Simulation summary

r2SCAN meta-GGA run on 2H-AlN, point defect Ba(Al) finished: Bader charge of the Ba atom (defect charge +2) = 1.41 e, Bader charge of the Ba atom (defect charge -1) = 1.26 e
r2SCAN meta-GGA run on cuprite Cu2O, point defect Ba(Cu) finished: Bader charge of the Ba atom (defect charge +1) = 1.47 e
r2SCAN+rVV10 run on (111)-oriented BaF2 surface, top Ba atom (originally bonded to 7 F) carrying 1 PEt3, 1.48 nm² cell finished: Bader charge of the Ba atom = 1.71 e, total Bader charge of the ligands = 0.04 e, outward displacement of the Ba atom = 0.03 Å, length of the Ba atom's shortest bond to the surface = 2.64 Å, number of the Ba atom's remaining bonds to the surface = 7
r2SCAN meta-GGA run on zinc blende Ge0.5Si0.5, point defect Ba(Si) finished: Bader charge of the Ba atom (defect charge 0) = 1.11 e, Bader charge of the Ba atom (defect charge -1) = 1.14 e, Bader charge of the Ba atom (defect charge -2) = 1.15 e
r2SCAN meta-GGA run on monoclinic ZrO2 (P21/c), Ba on Zr's site finished: Bader charge of the Ba atom (defect charge +2) = 1.58 e, Bader charge of the Ba atom (defect charge +1) = 1.57 e, Bader charge of the Ba atom (defect charge -2) = 1.52 e
r2SCAN+rVV10 run on h-BN (P63/mmc), point defect Ba(B) (remark: this charge state isn't settled) finished: Bader charge of the Ba atom (defect charge +1) = 1.50 e
r2SCAN meta-GGA run on diamond cubic Si, point defect Ba(Si) (remark: may be far off, from a poor partition) finished: Bader charge of the Ba atom (defect charge +1) = 1.13 e, Bader charge of the Ba atom (defect charge 0) = 1.09 e, Bader charge of the Ba atom (defect charge -1) = 1.11 e
r2SCAN meta-GGA run on ZnInGaO4 (R3m), Ba on Ga's site finished: Bader charge of the Ba atom (defect charge -1) = 1.48 e